## TiN(111), with a full layer of O in the places of the next N, and H on one O in three, bis(cyclopentadienyl)ruthenium adsorbed, 0.93 nm² cell
r2SCAN+rVV10 results
Δμ per cell on adsorption (positive for positive end outward): 0.04 e Å
work-function shift on adsorption: -0.08 eV
zero-point energy (ZPE) contribution to the adsorption energy: 0.04 eV
adsorption entropy from harmonic vibrational frequencies at 250 °C and 1 bar: -166 J/(mol K)

## methylated amorphous SiO2 (a model of SiOCH), with 2.8 Si-CH3 and 1.4 OH per nm², HfI4 adsorbed, 1.45 nm² cell
r2SCAN+rVV10 results
remark: one patch of a glass that a learned potential made; the slab may have a lower form
Δμ per cell on adsorption (positive for positive end outward): -0.78 e Å
zero-point energy (ZPE) contribution to the adsorption energy: 0.00 eV
adsorption entropy from harmonic vibrational frequencies at 250 °C and 1 bar: -194 J/(mol K)